With hybrid DFT (HSE06), we obtain for an As–Te defect pair (As_Ga–Te_As) in gallium arsenide (GaAs) (charge 0, spin 1/2, about C3v symmetry, nucleus: Te with 3 Ga at 2.63 Å, part of the defect, 3.43 Å from the atom with the most spin) (remark: the isotropic part lacks core polarization; in a test radical the isotropic part was over 25% off the all-electron value) a ¹²⁵Te principal hyperfine coupling of smallest magnitude of -31.6 MHz, a tellurium-125 hyperfine principal value, middle by magnitude of -31.6 MHz and a principal hyperfine constant A of ¹²⁵Te with the greatest absolute value of -70.0 MHz.